## SiH3SiHSiH3 on Ru/Si-terminated RuSi(110) (CsCl type) with 14.4 Si/nm² precoverage, surface cell area 0.97 nm²
RPBE//rev-vdW-DF2 results
remark: the same calculation in rev-vdW-DF2 missed its lab check on clean surfaces; the surface itself rearranges
formation energy ΔE_f with respect to gaseous SiH4 and H2: 0.16 eV

## Cu(CH3C(O)CHC(CH2)O)(P(CH3)3) adsorbed on Al/Cu-terminated η2-CuAl(001) (axes b < c < a)
r2SCAN+rVV10//rev-vdW-DF2 results
remark: the same calculation in rev-vdW-DF2 missed its lab check; a bond is so stretched that an adsorbate may be little more than its pieces
reaction energy of formation from solid copper and the gases CH4, H2O, PH3 and H2: 3.83 eV

## self-trapped holes (a peroxide at charge +2) in amorphous In-Ga oxide (In:Ga = 1:5), in a few-Å radius around an O site at the VB edge (original nearest neighbors Ga 1.85 Å, Ga 1.90 Å, In 2.23 Å), E_F at the CB edge, perfect film as reference
DD-PBE0 results
remark: a learned potential made the glass; not checked against measurements, and a related check on crystals missed; a single hole may be bound too weakly; one site in one model
E_form, charge state +1: 3.12 eV

## O vacancy near the interface of SiO2 on Si3N4 (model 2), 3.2 Å deep in a-SiO2 from interface 1, bonded to 2 Si, for E_F at the valence band edge of a-Si3N4 and O2 molecules as the reservoir
r²SCAN results
remark: one site in one model; not checked against measurements
E_form(q = +2): 6.92 eV
E_form(q = +1): 7.02 eV
E_form(q = 0): 5.84 eV
E_form(q = -1): 9.17 eV

## H at an O vacancy site in amorphous Sn Zn oxide with Sn and Zn in the atomic ratio 1:2, site-averaged, E_F at the CBM, relative to ½O2 and ½H2
r²SCAN results
remark: a learned potential made the glass; not checked against measurements
E_form, charge state +1: 3.11 eV

## RuCl(CO)3 adsorbed on the Al/Ru termination of RuAl(110)
RPBE//rev-vdW-DF2 results
remark: the same calculation in rev-vdW-DF2 missed its lab check
reaction energy of formation from solid ruthenium and the gases CH4, H2O, HCl and H2: 3.83 eV

## CH2CC* on Al-terminated D0₂₃ (tI16) ZrAl3(110)
rev-vdW-DF2 results
remark: this method missed its lab check
formation energy ΔE_f with respect to gaseous CH4 and H2: 3.90 eV

## O interstitial near the interfaces of a HfO2/SiO2/Si(001) gate stack, 0.1 Å into the amorphous SiO2 from interface 2, the first interface of SiO2 with HfO2, bonded to 1 Hf + 1 O + 1 Si at charge 0, bonded to 1 Hf + 1 Si at charge -2, Fermi level at the VBM of Si, against O2 molecules
HISS results
remark: one site in one model; the defect moves or rebonds away from this site; its depth differs with its charge; not checked against measurements
E_form(q = -2): -1.62 eV

## H interstitial near the o-HfO2(100)/a-SiO2 interface, 4.0 Å into the orthorhombic HfO2 from interface 2, bonded to 1 O at charge +1, bonded to 3 Hf at charge -1, Fermi level at the VBM of orthorhombic HfO2, against H2 molecules
HISS results
remark: one site in one model; not checked against measurements
E_form(q = +1): -3.35 eV
E_form(q = -1): 5.95 eV

## Al(CH3CH(CH2)CH3)(iPr-amd) adsorbed on Al/Cu-terminated θ-CuAl2(101), iPr-amd: N,N'-diisopropylacetamidinate
optB88-vdW//rev-vdW-DF2 results
remark: the same calculation in rev-vdW-DF2 missed its lab check
energy of formation from Al(s), CH4(g), NH3(g) and H2(g): 6.27 eV

## atomic H adsorbed on Al/Ni-terminated NiAl(110) precovered with 2.4 acac per nm², 1.64 nm² cell, acac: acetylacetonate
rev-vdW-DF2 results
remark: this method missed its lab check on clean surfaces; the layer rearranges into a lower form than its reference
formation energy with H2(g) as the reference state: -0.40 eV

## Hf_Zn defect near the interface between amorphous HfO2 and the amorphous InGaZn4O7 beneath it, 4.1 Å into the amorphous InGaZn4O7 from interface 1, at a site bonded to 4 O, Fermi level at the VBM of amorphous InGaZn4O7, against hcp Hf and hcp Zn
r²SCAN results
remark: one site in one model; not checked against measurements
E_form(q = +2): -7.71 eV

## F on O's site in amorphous Ga-Zn oxide (Ga:Zn = 5:1), at an O site originally bonded to Ga at 1.81 Å, Ga at 1.87 Å, Ga at 1.96 Å, Fermi level at the conduction band minimum, against ½F2 and ½O2
r²SCAN results
remark: a learned potential made the glass; not checked against measurements; one site in one model
E_form, charge state +1: -0.47 eV

## vacancy on the Ga site near the interface of Al2SiO5 and GaN (0001), 4.1 Å into the GaN from interface 2, the N face, (000-1), of GaN against Al2SiO5, at a site bonded to 4 N, Fermi level at the VBM of GaN, against α-Ga
HISS results
remark: one site in one model; a nearby site is lower; a lower state of another sort isn't counted; a hybrid's energy for a metal is a doubtful reference; not checked against measurements
E_form(q = -3): 14.97 eV

## interface-adjacent H interstitial in the HfO2/GaN(0001) heterostructure, 5.1 Å into the GaN from interface 2, the N face, (000-1), of GaN against HfO2, bonded to 1 N at charge +1, bonded to 3 Ga at charge -1, Fermi level at the VBM of GaN, against H2 molecules
HSE results
remark: one site in one model; not checked against measurements
E_form(q = +1): -1.28 eV
E_form(q = 0): 2.99 eV
E_form(q = -1): 4.81 eV

## SiFI2 on a tetragonal MoSi2(110) surface terminated by both Mo and Si atoms
rev-vdW-DF2 results
remark: this method missed its lab check
formation energy referenced to gas-phase HF, SiH4, HI and H2: -5.24 eV

## interstitial H at the interfaces of Si3N4 on both polar surfaces of GaN, 2.7 Å into a-Si3N4 from interface 1, Ga-face GaN(0001)/a-Si3N4, bonded to 1 N for q = +2, to 1 Si for q = -1, E_F = VBM of GaN, relative to H2 molecules
HISS results
remark: one site in one model; its depth differs with its charge; not checked against measurements
E_form(q = -1): 3.59 eV

## SiH3SiH2 adsorbed on Si-terminated NbSi2(10-12) precovered with 16.9 Nb per nm², 1.53 nm² cell
r2SCAN+rVV10//rev-vdW-DF2 results
remark: the same calculation in rev-vdW-DF2 missed its lab check on clean surfaces; the surface itself rearranges; the layer rearranges into a lower form than its reference; an adsorbed state may be short-lived; the layer is metastable
formation energy ΔE_f with respect to gaseous SiH4 and H2: -2.96 eV

## N2 as a molecular interstitial in an amorphous oxide with cation composition In:Ga = 1:1, relative to N2 gas with E_F at the conduction band minimum, for a void-adjacent site whose q = 0 configuration is molecular N2 with neither N metal-bound
HISS results
remark: a learned potential made the glass; not checked against measurements; without dispersion; one site in one model; includes a lasting rearrangement of the glass
E_form, charge state 0: 1.10 eV

## interface-adjacent O interstitial in the Al2O3/GaN(0001) heterostructure, 0.2 Å into the amorphous Al2O3 from interface 2, the N face, (000-1), of GaN against Al2O3, bonded to 3 Al at charge 0, bonded to 4 Al at charge -2, Fermi level at the VBM of GaN, against O2 molecules
HISS results
remark: one site in one model; the defect moves or rebonds away from this site; not checked against measurements
E_form(q = 0): -0.41 eV

## an N vacancy near the interface of amorphous Al2O3 on amorphous Si3N4, 4.1 Å into the amorphous Si3N4 from interface 2, at a site bonded to 2 Si, Fermi level at the VBM of amorphous Si3N4, against N2 molecules
HSE results
remark: one site in one model; not checked against measurements
E_form(q = +1): -0.32 eV
E_form(q = 0): 2.61 eV
E_form(q = -1): 5.59 eV

## V_O in amorphous In-Ga-Zn-O (In:Ga:Zn = 2:1:3 at. ratio), mean over 4 sites with 1 In + 1 Ga + 2 Zn around the O site, Fermi level at the conduction band minimum, against ½O2
HSE results
remark: a learned potential made the glass; not checked against measurements
E_form, charge state +2: 2.52 eV

## Si on C's site near the interface of nitrided SiO2 on the polar faces of 4H-SiC, 3.1 Å into the 4H-SiC from interface 2, the C face, (000-1), of 4H-SiC against nitrided SiO2, at a site bonded to 4 Si, Fermi level at the VBM of 4H-SiC, against Si and graphite
HISS results
remark: one site in one model; includes a wider rearrangement of the stack; not converged with the cell's size; not checked against measurements
E_form(q = +4): 1.43 eV
E_form(q = +3): 1.89 eV

## C(O)CCH2CHCHCCHCH ring adsorbed on Rh(100)
r2SCAN+rVV10//rev-vdW-DF2 results
remark: the same calculation in rev-vdW-DF2 missed its lab check
reaction energy to form it from the gases H2O, CH4 and H2: 8.46 eV

## SiHCl2/CH3-covered tetragonal WSi2(112) (Si-terminated, 4.8 CH3/nm²), surface cell area 1.24 nm²
r2SCAN+rVV10//rev-vdW-DF2 results
remark: the same calculation in rev-vdW-DF2 missed its lab check on clean surfaces; the surface itself rearranges; the layer rearranges into a higher form than its reference, and a lower one may exist
reaction energy to form it from the gases HCl, SiH4 and H2: -1.90 eV

## O adatom on Al/Co-terminated CoAl(110) with 6.6 AlCl per nm² preadsorbed, surface cell area 0.91 nm²
RPBE//rev-vdW-DF2 results
remark: the same calculation in rev-vdW-DF2 missed its lab check on clean surfaces
formation energy ΔE_f with respect to gaseous H2O and H2: -0.14 eV
shift in adsorption energy vs. the clean surface (positive if weaker): 0.17 eV

## interstitial O in the SiO2/Si(110) interface region, 1.2 Å within the Si at interface 2, 2 Si bonding partners in the 0 state and 2 Si in the -2 state, E_F = VBM(Si), O2 molecule as reference
HSE results
remark: one site in one model; not checked against measurements
E_form(q = 0): -3.55 eV

## an N vacancy near the interface of SiO2 on GaN(1-100), 1.7 Å into the GaN from interface 1, at a site bonded to 4 Ga, Fermi level at the VBM of GaN, against N2 molecules
r²SCAN results
remark: one site in one model; the defect moves or rebonds away from this site; its rebonding leaves an atom further out short of a bond; not checked against measurements
E_form(q = +2): 0.57 eV

## SiOC(CH3)(CHC(CH3)(O)) adsorbed on the Ir(100) surface
rev-vdW-DF2 results
remark: this method missed its lab check
formation energy referenced to gas-phase CH4, H2O, SiH4 and H2: 1.37 eV

## SiH2Cl adsorbed on Si-terminated CoSi2(111) precovered with 1.8 PF3 per nm², 1.12 nm² cell
optB88-vdW//rev-vdW-DF2 results
remark: the same calculation in rev-vdW-DF2 missed its lab check on clean surfaces
reaction energy to form it from the gases SiH4, HCl and H2: -1.68 eV
shift in adsorption energy vs. the clean surface (positive if weaker): 0.04 eV

## interstitial H close to the interface of HfO2 on the Ga-terminated (001) surface of GaAs, 0.7 Å into the amorphous HfO2 from interface 2, the lower cation-terminated (001) face of GaAs against HfO2, bonded to 1 O at charge +1, bonded to 1 O at charge -1, Fermi level at the VBM of GaAs, against H2 molecules
r²SCAN results
remark: one site in one model; not checked against measurements
E_form(q = +1): -1.11 eV

## Hf(NH2)Br2 adsorbed on the Hf/N termination of HfN(100)
rev-vdW-DF2 results
remark: this method missed its lab check
energy of formation from Hf(s), HBr(g), NH3(g) and H2(g): -5.95 eV